| crystal | symmetry | system | functional | remark | result |
|---|---|---|---|---|---|
| HfZrSSe3 | P3m1 | neutral S vacancy (next to 3 Zr), 48-atom cell | HSE06+D3(BJ) | doubtful: the moment doesn't fit the electron count, so bands are partly filled on this k-mesh | theoretical gap between filled and empty levels 0.000 eV; net spin moment of the cell 1.5 μB; largest spin moment on one atom 0.168 μB |
| ordered AlAs0.625Sb0.375 | P1 | tin-for-antimony substitution (Sn(Sb)) (site 3 of 3), on 1 of 6 sublattice sites | r²SCAN | - | theoretical gap between filled and empty levels 0.000 eV |
| Cs2CuAuCl2Br4 | I4/mmm | neutral Cs vacancy, 30-atom cell | DD-RSH-CAM | - | theoretical gap between filled and empty levels 0.000 eV; largest spin moment on one atom 0.801 μB |
| Sn2Si2Ge3 | Cm | indium-for-tin substitution (In(Sn)) (site 2 of 4), on 1 of 12 sublattice sites | r²SCAN | - | theoretical gap between filled and empty levels 0.000 eV |
| In3Ga4AlSb8 | Pm | Ge substituting for Sb (site 1 of 8), 1 in 16 | GGA-PBEsol | - | theoretical gap between filled and empty levels 0.000 eV |
| Ga4NPAs2 | P-4m2 | neutral N-on-P antisite, 32-atom cell | GGA-PBEsol | - | theoretical gap between filled and empty levels 0.000 eV |
| AgCuF6 | R-3 | zinc-for-copper substitution (Zn(Cu)), on 1 of 4 sublattice sites | SCAN+rVV10 | doubtful: the moment doesn't fit the electron count, so bands are partly filled on this k-mesh | theoretical gap between filled and empty levels 0.000 eV |
| pyrite-type palladium pernitride | - | - | r2SCAN+D3(BJ) | - | theoretical gap between filled and empty levels 0.149 eV |
| zinc-blende gallium(III) nitride | F-43m | neutral gallium-site vacancy (V(Ga)), 32-site supercell | PBE0@PBE | - | theoretical gap between filled and empty levels 1.464 eV; net spin moment of the cell 3 μB; largest spin moment on one atom 0.226 μB |
| RuAl2 | Fddd | Ga substituting for Ru, 1 in 8 | r²SCAN | - | theoretical gap between filled and empty levels 0.000 eV |
| 3R beta-CuCNS | R3m | cobalt-for-copper substitution (Co(Cu)), x_Co = 12.5% | HSE | - | theoretical gap between filled and empty levels 1.527 eV; net spin moment of the cell 2 μB; largest spin moment on one atom 1.863 μB |
| CrF5 | C2/c | neutral Cu interstitial, 36-atom cell | HSE | - | theoretical gap between filled and empty levels 0.485 eV; net spin moment of the cell 11 μB; largest spin moment on one atom 1.669 μB |
| WAlO4 | C2/m | rhenium-for-aluminum substitution (Re(Al)), on 1 of 8 sublattice sites | PBEsol+SOC | doubtful: the moment doesn't fit the electron count, so bands are partly filled on this k-mesh | theoretical gap between filled and empty levels 0.000 eV |
| HfZrS3Te | P2/m | antimony-for-hafnium substitution (Sb(Hf)) (4-fold site), on 1 of 4 sublattice sites | HSE06+D3(BJ) | - | theoretical gap between filled and empty levels 0.000 eV |
| InGa2Al2Sb5 | Cm | lead-for-gallium substitution (Pb(Ga)) (site 1 of 2), on 1 of 6 sublattice sites | GGA-PBEsol | - | theoretical gap between filled and empty levels 0.000 eV |
| Ga5AlAsSb5 | P3m1 | germanium-for-gallium substitution (Ge(Ga)) (site 2 of 5), on 1 of 15 sublattice sites | HSE | - | theoretical gap between filled and empty levels 0.000 eV |
| InAlPSb | R3m | neutral indium on the aluminum site (In(Al)) (next to 3 P and 1 Sb), 32-site supercell | HSE | - | theoretical gap between filled and empty levels 0.186 eV |
| SrCa2CuF8 | P-1 | neutral interstitial hydrogen atom (H(i)), 36-site supercell | HSE | doubtful: the cell's symmetry or starting geometry may have kept it from a lower structure | theoretical gap between filled and empty levels 0.057 eV |
| BaLa2ZnS5 | I4/mcm | cerium-for-lanthanum substitution (Ce(La)), on 1 of 8 sublattice sites | HSE | - | theoretical gap between filled and empty levels 2.098 eV; net spin moment of the cell 1 μB; largest spin moment on one atom 0.970 μB |
| lutetium orthovanadate | C2/c | gallium-for-vanadium substitution (Ga(V)), on 1 of 4 sublattice sites | r2SCAN0 | - | theoretical gap between filled and empty levels 3.152 eV; net spin moment of the cell 2 μB; largest spin moment on one atom 0.799 μB |
| Al5PSb4 | R3m | Pb substituting for Al (site 1 of 5), 1 in 20 | HSE | - | theoretical gap between filled and empty levels 0.000 eV |
| In2Sb2S3Te3 | R3m | zinc-for-indium substitution (Zn(In)) (next to 6 S), x_Zn = 12.5% | r2SCAN+D3(BJ) | - | theoretical gap between filled and empty levels 0.000 eV |
| SnPtS2Te2 | Pm | bromine-for-tellurium substitution (Br(Te)) (next to 1 Pt and 2 Sn), on 1 of 8 sublattice sites | optPBE-vdW | - | theoretical gap between filled and empty levels 0.000 eV |
| kesterite Cu2ZnGeTe4 | - | - | TPSSh | - | theoretical gap between filled and empty levels 0.390 eV |
| ordered Hg0.5Zn0.5O | I-42d | indium-for-mercury substitution (In(Hg)), on 1 of 8 sublattice sites | vdW-DF-C09 | - | theoretical gap between filled and empty levels 0.000 eV |
| magnesium hexafluorozirconate | Fm-3m | vanadium-for-zirconium substitution, on 1 of 4 sublattice sites | HSE | - | theoretical gap between filled and empty levels 3.475 eV; net spin moment of the cell 1 μB; largest spin moment on one atom 0.964 μB |
| PtRu2NiGe4 | Pm | gold-for-ruthenium substitution (Au(Ru)) (site 1 of 2), x_Au = 25% | r²SCAN | - | theoretical gap between filled and empty levels 0.000 eV |
| Cd2OS | P3m1 | neutral cadmium-site vacancy (V(Cd)) (next to 3 O and 1 S), 36-site supercell | AM05 | - | theoretical gap between filled and empty levels 0.000 eV |
| NiAs-type BaO | P63/mmc | Lu substituting for Ba, 12.5% Lu | r2SCANh | - | theoretical gap between filled and empty levels 0.000 eV |
| SnGe2N4 | I-42d | Bi substituting for Sn, 1 in 4 | SCAN | - | theoretical gap between filled and empty levels 0.000 eV |
| BaPdTe | P63/mmc | neutral Te vacancy, 24-atom cell | r²SCAN | - | theoretical gap between filled and empty levels 0.050 eV |
| nickel(II) tungstate | P2/c | ruthenium-for-nickel substitution (Ru(Ni)), on 1 of 4 sublattice sites | HISS | not the ground state | theoretical gap between filled and empty levels 2.147 eV; net spin moment of the cell 6 μB; largest spin moment on one atom 1.784 μB |